First-principles data

At the r²SCAN ΔSCF on r²SCAN+rVV10 geometries level, an N atom (in C7H12HfNO2; bonded to 2 C and Hf; accepting an H bond from O) of the adsorbed product of the step O-Hf(C5H5)(NMe2)2* + H2O2 → O-Hf(C5H5)(NMe2)(OOH)* + HNMe2 (earlier: HfCp(NMe2)3 binds at O-H and loses NMe2 as HNMe2) on α-cristobalite SiO2(101) with 4.9 single silanols per nm² (coverage 0.61 per nm²) (remark: its lab check passed, but had no case like this; the product may have lower forms) shows a binding energy Eb of the nitrogen 1s level with respect to the vacuum level of the surface without adsorbates (calibrated to one measured line) of 403.22 eV.

At the r²SCAN ΔSCF on r²SCAN+rVV10 geometries level, a surface N atom (bonded to 2 H and Si, and to Ru of the adsorbate; donating an H bond to N; 0.1 Å above the adsorbate-free surface's top heavy atom) beside the adsorbed product of the step Ru(dmbd)(CO)3 → Ru(dmbd)(CO)2* + CO (dmbd = 2,3-dimethylbutadiene) on β-Si3N4(0001) surface with 6.0 NH2 and 6.0 NH groups per nm² (coverage 0.67 per nm²) (remark: its lab check passed, but had no case like this; the product may have lower forms) shows a binding energy Eb of the nitrogen 1s level with respect to the vacuum level of the surface without adsorbates (calibrated to one measured line) of 402.55 eV, a N 1s core-level shift with respect to the substrate line of 2.13 eV, a ΔBE_initial(N 1s) vs. substrate peak of 1.70 eV and a core-hole screening contribution to the N 1s BE shift relative to the substrate signal of 0.43 eV.